DFT results

r2SCAN gives ScY4 (I4/mmm, No. 139) a minimum Y–Sc interatomic distance of 3.43 Å and a nearest-neighbour Y–Y distance of 3.53 Å.
r²SCAN+U+rVV10 predicts that Cl4CoCsTl (P21/m, No. 11) has an energy above hull (E_hull) of 13 meV/atom, a mass density of 4.30 g/cc and a DFT+SOC formation energy of -1.446 eV per atom.
r2SCAN predicts that AcFeN3 (C2/m) has an electron occupation of the 3d subshell per iron atom of 6.5, an occupied Fe 3d band center relative to the valence band maximum of -2.33 eV, an electron occupation of the 6d subshell per actinium atom of 1.4, an occupied Ac 6d band center relative to the valence band maximum of -3.38 eV, an electron occupation of the 5f subshell per actinium atom of 0.4 and an occupied Ac 5f band center relative to the valence band maximum of -3.33 eV.
HSE06 gives PbGdAgS3 (C2/m) a calculated E_g (direct) of 2.00 eV and a calculated E_g^SOC of 1.81 eV.
r2SCAN gives Au3Pd (I4/mmm, No. 139) a D(E_F) with spin-orbit interaction of 0.31 per eV per atom.
r²SCAN+rVV10 predicts that As2Mn2Ra (I4/mmm, No. 139) has an average Bader volume of Ra of 30.6 Å3, an average Bader volume of Mn of 14.2 Å3 and an average Bader volume of As of 30.2 Å3.
r2SCAN predicts that InMoO6Sb (P42nm, No. 102) has a Mo quadrupolar coupling constant C_Q (absolute value) of 7.63 MHz, a Mo NQR frequency ν_NQR (highest line) of 2.18 MHz, a principal EFG component V_zz at the Sb site of 5.62 ×10²¹ V/m², a η of the EFG at Sb of 0.13, a Sb quadrupolar coupling constant C_Q (absolute value) of 73.8 MHz and a Sb NQR frequency ν_NQR (highest line) of 22.1 MHz.
r²SCAN shifted to the HSE06 gap gives FLaTe (P4/nmm, No. 129) a refractive index at 589 nm (E ⊥ c) of 3.26 and a c-axis refractive index at 589 nm of 2.88.
r²SCAN + spin-orbit coupling predicts that K2Cd2TeO6 (C2/m) has a spin-orbit-induced spin splitting in the valence band of 0.00 meV, a spin-splitting parameter α of the valence band of 0.00 eV Å, a spin splitting of the conduction band of 0.00 meV and a CB spin-splitting coefficient α of 0.00 eV Å.
r2SCAN predicts that Cu4MgSc5 (P4/mmm, No. 123) has a spectral width of the hyperbolic regime of 0.00 eV and an average imaginary part of the interband relative permittivity (800–2500 nm) of 25.
r2SCAN predicts that LaO4Ta (P2/c, No. 13) has an electron DOS mass m_de of 2.9 m₀, an effective conduction band density of states (300 K) of 1.2e+20 cm^-3, an energy of the next conduction band above the lowest one of 0.00 eV, a m_h* of 2.1 m₀, a m_h* (DOS) of 2.3 m₀ and an effective DOS N_v (T = 300 K) of 8.5e+19 cm^-3.
r2SCAN gives ordered Ag3In0.2Al0.8 (P4/mmm, No. 123) a volume-normalized absorption cross section of a small nanosphere in water (400–700 nm) of 23 μm²/μm³ and a volume-normalized absorption cross section of a small nanosphere in water (700–1350 nm) of 2.4 μm²/μm³.
r2SCAN gives CrFe2 (P-3m1, No. 164) a real part of the relative permittivity at 633 nm of 4.6 and an imaginary part of the dielectric function at 633 nm of 27.
r²SCAN+rVV10 predicts that C22H32Na2O16 (P-1) has a calculated band gap E_g of 3.17 eV.
r2SCAN gives Al3Ir2Rh (P4/mmm, No. 123) an average imaginary part of the interband relative permittivity (800–2500 nm) of 24.
r2SCAN gives CrSe6Ta3 (P6322, No. 182) a cell volume per atom of 20.2 Å³/atom.
r2SCAN gives Fe5Ir6W (Immm, No. 71) an average Bader charge of W of 1.14 e, an average Bader charge of Fe of 0.73 e and an average Bader charge of Ir of -0.80 e.
r2SCAN gives BaIn6Sn (P4/mmm) a Ba 5d partial density of states at the Fermi level per eV per Ba atom of 0.31, an In 5s partial density of states at the Fermi level per eV per In atom of 0.087, an In 5p partial density of states at the Fermi level per eV per In atom of 0.30, a Sn 5s partial density of states at the Fermi level per eV per Sn atom of 0.067 and a Sn 5p partial density of states at the Fermi level per eV per Sn atom of 0.32.
r2SCAN predicts that PtRhSn4 (P4/mmm, No. 123) has a D(E_F) with spin-orbit interaction of 0.27 per eV per atom.
r2SCAN predicts that Ag2CaNpS4 (I-4m2, No. 119) has a formation energy per atom of -1.35 eV per atom.
r2SCAN predicts that Ca6Mg5Sn (Cmmm, No. 65) has a D(E_F) with spin-orbit interaction of 0.61 per eV per atom.
r²SCAN+U gives Ba4Mn3O12Pu (C2/m, No. 12) a calculated E_g (direct) of 1.15 eV and a calculated E_g^SOC of 1.01 eV.
r²SCAN shifted to the HSE06 gap predicts that In3HfF7 (Cm) has a n(0) of 1.87, an ε_∞ of 3.51, a real refractive index (589 nm) of 1.97, a static electronic birefringence of 0.130, a birefringence value (Δn) at λ = 589 nm of 0.183 and a V-number of 12.
r2SCAN gives Mg8GaAl2 (Immm) a bulk modulus B of 47 GPa.
r2SCAN predicts that Al2CaPt7Sr2 (R-3m, No. 166) has an imaginary part of the interband dielectric function at 3 eV of 9.5 and an imaginary part of the interband dielectric function at 5 eV of 4.7.
r2SCAN predicts that 4H-Ag has a volume-normalized absorption cross section of a small nanosphere in water (400–700 nm) of 59 μm²/μm³ and a volume-normalized absorption cross section of a small nanosphere in water (700–1350 nm) of 0.69 μm²/μm³.
r2SCAN gives Na2GaAlO4 (I-4) an energy spacing of the two uppermost valence bands of 0.09 eV.
r2SCAN gives Ga2Ta3 (P4/mbm, No. 127) an average Bader charge of Ta of 0.69 e and an average Bader charge of Ga of -1.03 e.
r2SCAN predicts that Gd2HfS5 (Pnma, No. 62) has a bulk modulus B of 89 GPa.
HSE06 predicts that ClH3O5 (P21/c, No. 14) has a calculated band gap E_g of 7.95 eV.
r²SCAN+U+rVV10 gives CoH2Br2 (C2/m) a principal EFG component V_zz at the Co site of 8.65 ×10²¹ V/m², a η of the EFG at Co of 0.01, a Co quadrupolar coupling constant C_Q (absolute value) of 87.8 MHz, a Co NQR frequency ν_NQR (highest line) of 18.8 MHz, a principal EFG component V_zz at the H site of 3.25 ×10²¹ V/m² and a η of the EFG at H of 0.00.
r2SCAN gives Mg2RhHg2 (I4/mmm) a minimum Mg–Rh interatomic distance of 2.68 Å and a minimum Mg–Hg interatomic distance of 3.02 Å.